Simulation summary

6L-MoSe₂ in the AbA-BcB-AbA-BcB-AbA-BcB configuration, anion positions in capital letters, lowest atomic plane first | rev-vdW-DF2 (remark: not checked against measurements; sensitive to the choice of valence shells) | interlayer binding energy per interface 22.60 meV/Å²
an antiparallel bilayer of HfS2 sliding from AbC AcB to AbC BaC stacking, at +4% biaxial strain, sites lettered from the bottom, anions in capitals | rev-vdW-DF2 (remark: not checked against measurements; this method probably binds layers somewhat too strongly) | interlayer binding energy per unit area 16.37 meV/Å² | barrier height along the sliding path 12.93 meV per unit cell | areal sliding energy barrier 1.055 meV/Å²
bilayer Ga₂Te₃ in the α-In₂Se₃ structure, fourfold sides pointing away from the interface, on the sliding path from AbBcA BaCcB to AbBcA CbAaC stacking, anion positions in capital letters, lowest atomic plane first | DFT-LDA (remark: not checked against measurements; rough, as the gap is nearly or fully closed; a layer's own planes slip at some shifts, so it may keep its form only by symmetry; the LDA lacks long-range dispersion) | interlayer binding energy per unit area 15.70 meV/Å²
parallel GaS bilayer along the AbbA BccB → AbbA CaaC sliding path, εxx = εyy = +4%, atomic planes listed from the bottom, A/B/C for anions and a/b/c for cations | rev-vdW-DF2 (remark: not checked against measurements; this method probably binds layers somewhat too strongly) | interlayer binding energy per unit area 15.52 meV/Å² | barrier height along the sliding path 17.01 meV per unit cell | areal sliding energy barrier 1.401 meV/Å²